Computed values

vdW-DF gives Ti3VRu2Si4 (Amm2) (+3% uniaxial strain along [010]) a density of states N(E) averaged over approximately E_F ± 0.2 eV of 0.726 states/eV per atom, a spin polarization ratio near the Fermi energy of 5.36 % and a max. atomic spin moment m_s of 0.875 Bohr magnetons.
evGW0@r²SCAN gives Cs2Pt4SeS5 (Cm) a calculated band gap E_g of 2.26 eV.